{"compound": "ZrC", "space_group": "Fm-3m", "system": "Cr migration by the vacancy mechanism, on Zr's site, paired with a vacancy of Zr", "method": "RPBE on r²SCAN geometries", "remark": "the same calculation in r2SCAN missed its lab check; a lower path may be missing", "extrinsic diffusion activation energy (fixed vacancy concentration) [eV]": 3.37}
{"compound": "rhodium aluminide", "space_group": "No. 221", "system": "vacancy-mediated migration of ruthenium, substitutional on the Rh site, paired with V_Rh", "method": "r2SCAN meta-GGA", "remark": "this method missed its lab check", "extrinsic diffusion activation energy (fixed vacancy concentration) [eV]": 4.25}